DFT results

HISS gives a (11-20)-oriented ScCuSe2 surface (P3m1) (3.9 Å slab) an ionization potential (IP) of 6.25 eV.

r2SCAN+D3(BJ)-ATM gives a (100)-oriented CsZnInP2 surface (C2/m) (13.3 Å slab) an ionization potential (IP) of 3.67 eV.

r2SCAN predicts that a (10-11)-oriented LaBiO3 surface (R-3) (10.2 Å slab) has an ionization potential (IP) of 5.75 eV.

PBEsol+D3(BJ) gives a neutral Cl vacancy in a sheet of AsSeCl (36-atom cell) (remark: doubtful) an ionization potential (IP) of 4.64 eV.